Calculated properties

Within r2SCAN+rVV10, the reaction Zn-O + NH3 → Zn-NH2 + H-O of one molecule with one Zn-O bond in vitreous ZnSnO3 (at one 1.96 Å bond picked for a low product, with the attacked Zn bonded to 4 O, and the leaving O to 3 Zn and 1 Sn at angles of 98°, 109° and 148° to the bond) (remark: a learned potential made the glass; other bonds change too; the attacked bond doesn't fully break; includes a lasting rearrangement of the glass) is found to have a zero-point correction to the transition-state energy (relative to the free gas and the empty glass) of 0.04 eV and a zero-point correction to the reaction energy (from the free gas and the empty glass) of 0.14 eV.
The etch step (*Si)2(*SiCl)Si• + Cl2(g) → (*Si)2(*SiCl)SiCl + Cl(g) (the dangling bond taking Cl from Cl2) on Si(100)-(2×1), with one Cl on each dimer atom (1.18 nm² cell) was studied in r2SCAN+rVV10 (remark: without the halogen atom's spin-orbit coupling), where its zero-point correction to the transition-state energy (relative to the separated reactants) equals 0.00 eV, its zero-point correction to the adsorption energy before reaction equals 0.01 eV and its zero-point correction to the reaction energy (from the separated reactants to the separated products) equals 0.01 eV.
Within r2SCAN+rVV10, the reaction Si-O + NH3 → Si-NH2 + H-O of one molecule with one Si-O bond in vitreous TiSi2O6 (at one 1.64 Å bond picked for a low transition state, with the attacked Si bonded to 4 O, and the leaving O to 1 Si and 1 Ti at an angle of 140° to the bond) (remark: a learned potential made the glass; rough, as the saddle's unstable mode wasn't resolved) is found to have a zero-point correction to the transition-state energy (relative to the free gas and the empty glass) of 0.14 eV.